formula & symmetry & system & method & remark & result \\
\hline
Au2BiSn(11-20) & No. 187 & 8.9 Å thick & MS-PBEl & - & mean density of states in a window of roughly ±0.2 eV centred on EF 0.434 states/eV per atom \\
Co2Ni3Pd3 & No. 8 & substitutional Ag impurity at the Pd site (next to 2 Co, 5 Ni and 5 Pd), substituted fraction x = 1/9 & DFT-r2SCAN & - & cell parameter a 10.87 angstrom; unit-cell edge length b 2.658 angstrom; unit cell dimension c 8.782 angstrom; avg. dopant–NN distance (12 neighbors) 2.702 angstrom; ΔV/V (per-atom volumes) 0.783 % \\
Mo2Ti3 & - & (0001) film, approximately 9 Å thick, {111} in cubic notation, with manganese replacing the outermost titanium & DFT-PBEsol & - & average nearest-neighbour interatomic distance 2.460 angstrom; geometric thickness (center to center of the outermost atoms) 7.062 angstrom; first-neighbor distance from a substitutional site to the film's host atoms 2.217 angstrom \\
CoNiPtSi3(11-20) & No. 160 & 3.7 Å thick & DFT-PBEsol & doubtful: the cells may differ in a second way, such as a distortion that only some of them made, so their differences needn't come from the stated change & specific surface energy 1.73 J/m² \\
Ag6AuZn2 & - & (110) film, ≈11-Å-thick layer with the outermost Ag substituted by In, indices in the ordered crystal's lattice basis & DFT-HSE06 & - & mean density of states in a window of roughly ±0.2 eV centred on EF 0.274 states/eV per atom \\
C6Ge2Si5Sn3 & No. 1 & substitutional Sb impurity at the Si site (site 5 of 5), substituted fraction x = 1/10 & r²SCAN+SOC & doubtful: it includes the strain energy of another functional's geometry & energy of substitution 1.09 eV \\
AgCo2Cu & No. 166 & - & DFT-HSE06 & - & calculated electronic band gap 0.00 eV \\
In2S4Zn & - & neutral S vacancy (next to 3 Zn) in a sheet, 28-atom simulation cell, with respect to the elemental phases & MACE-MPA-0 (machine-learned potential) & - & E_form 0.91 eV \\